Simulation summary

Crystal & Symmetry & System & Theory & Remark & Result \\
\hline
dissociation of adsorbed CHNH$_{2}$ into adsorbed CNH$_{2}$ and H on the Co/Si-terminated CoSi$_{2}$(110) surface & - & - & optB88-vdW//rev-vdW-DF2 & not checked against measurements & reaction energy (each species adsorbed separately) 0.48 eV \\
C on O's site near the interface of amorphous Al2O3 on amorphous InGa3Zn2O8 & - & 1.0 Å into the amorphous InGa3Zn2O8 from interface 1 & HISS & one site in one model; a metastable level in HSE06; the glass itself may hold the carrier; includes a wider rearrangement of the stack; the same calculation in HSE06 missed its lab check & transition level above valence band of amorphous InGa3Zn2O8 (+3/+2) 3.50 eV; transition level above valence band of amorphous InGa3Zn2O8 (+2/+1) 3.37 eV; transition level above valence band of amorphous InGa3Zn2O8 (+1/0) 3.51 eV \\
amorphous In-Ga-Zn oxide (In:Ga:Zn = 5:1:6) & - & Zn atom (bonded to 4 O; 3.64 Å from the defect) at an O vacancy (charge 0; the missing O was bonded to 1 In, 1 Ga and 2 Zn; nearest metals Ga at 1.4 Å, Zn at 1.6 Å, Zn at 1.7 Å, In at 2.7 Å and Zn at 3.3 Å) & HSE06 on r2SCAN geometries & such values missed their lab check; a learned potential made the glass & quadrupole coupling C_Q of ⁶⁷Zn 27.6 MHz \\
EtOH adsorbed on β-Si3N4(0001) with 6.0 Cl and 6.0 NH per nm² & - & coverage 0.67 per nm², intact & rev-vdW-DF2//r2SCAN+rVV10 & not checked against measurements; at best metastable, as a reacted form is lower in r2SCAN+rVV10 & adsorption energy (negative if bound) -0.24 eV \\
gallium(III) phosphide & #216 & in shear on (111) along [11-2], other stresses relaxed & r2SCAN meta-GGA & - & distance between the Ga-P neighbours that the load stretches most (at 0% shear strain) 2.361 Å; distance between the Ga-P neighbours that the load stretches most (at 1.4% shear strain) 2.361 Å; distance between the Ga-P neighbours that the load stretches most (at 3.5% shear strain) 2.362 Å; distance between the Ga-P neighbours that the load stretches most (at 7% shear strain) 2.366 Å; distance between the Ga-P neighbours that the load stretches most (at 10.5% shear strain) 2.371 Å; distance between the Ga-P neighbours that the load stretches most (at 14% shear strain) 2.378 Å \\
4H-carborundum & - & P replacing C paired with Cl replacing C, in its lowest form at each charge & r2SCAN meta-GGA & the pair may not be bound; its two charges lie on unlike sites or axes; not checked against measurements & transition level above valence band (+1/0) 2.04 eV; pressure coefficient of the transition level's height above the valence band (+1/0) 5 meV/GPa; pressure coefficient of the transition level's depth below the conduction band (+1/0) -3 meV/GPa \\
bare TiN(100) & - & F atom (in F5W; bonded to W, and to Ti of the surface; one of 4 alike) of the adsorbed product of the step WF6 → WF5* + F*, coverage 0.86 per nm² & RPBE ΔSCF on r2SCAN+rVV10 geometries & not checked against measurements; the program warned about the relaxation's electronic state; the product may have lower forms & core-level F 1s binding-energy shift (relative to F bonded to W in gaseous WF6, after adding the adsorbate-free surface's work function) -5.47 eV \\
AlCl3 adsorbed on Al/Rh-terminated RhAl(110) precovered with 11.9 F per nm² & - & 1.01 nm² cell & rev-vdW-DF2 & the surface itself rearranges; the layer rearranges into a lower form than its reference; an adsorbed state may be short-lived; it may split as it lands; may include a further rebuilding of the surface & shortest bond from adsorbate Cl to surface Rh 2.47 Å; shortest bond from adsorbate Cl to surface Al 2.40 Å; longest Al-Cl bond length within the adsorbate 2.38 Å \\
a-TiSi$_{2}$O$_{6}$ & - & reaction Ti-O + NH3 → Ti-NH2 + H-O of one molecule with one Ti-O bond, at one 1.79 Å bond picked as typical, with the attacked Ti bonded to 5 O, and the leaving O to 2 Ti at an angle of 120° to the bond & r2SCAN on r2SCAN+rVV10 geometries & barely checked against measurements; a learned potential made the glass; other bonds change too; probably about 0.2 eV too low, to judge by coupled cluster on molecules; the search is unsure in glasses with a metal; the attacked bond doesn't fully break; a higher saddle may lie on the way & activation barrier (from the molecule's lowest state beside the bond) 1.66 eV \\
aqueous-phase ligand exchange [Au(C$_{2}$H$_{3}$O$_{2}$)(H$_{2}$O)$_{3}$]²⁺ + C$_{2}$H$_{3}$O$_{2}$⁻ → [Au(C$_{2}$H$_{3}$O$_{2}$)$_{2}$(H$_{2}$O)$_{2}$]⁺ + H$_{2}$O & - & ligand, in any protonation state: acetate & ωB97M-V/SMD//B3LYP-D4 with 12 explicit outer waters & this method missed its lab check; the method's mean absolute error on like measurements is 2.5 log units & log10 of the binding constant at 25 °C 6.1; standard Gibbs energy of reaction at 25 °C -35.0 kJ/mol \\
amorphous Ga-Zn oxide (Ga:Zn = 1:1) & - & O atom (bonded to 2 Ga and 1 Zn; 2.04 Å from the defect) at an O vacancy (charge +2; the missing O was bonded to 2 Ga and 1 Zn; nearest metals Ga at 2.0 Å, Ga at 2.1 Å, Zn at 2.1 Å, Ga at 2.2 Å and Ga at 3.2 Å) & r2SCAN meta-GGA & such values missed their lab check; a learned potential made the glass; includes a lasting rearrangement of the glass & quadrupole coupling C_Q of ¹⁷O 5.84 MHz; field-gradient asymmetry η 0.39 \\
TaN & P-62m & interstitial Br, most stable site, Br takes a site of N and pushes that atom out, Br next to 5 Ta and 4 N, host N displaced off the lattice sites, Br taken from HBr with release of H2 & PBEsol on rescaled r2SCAN geometries & not checked against measurements; the small cell strains the interstitial, raising its energy & solution energy (without zero-point energy) 9.17 eV; solution energy (with zero-point energy from r2SCAN) 9.19 eV \\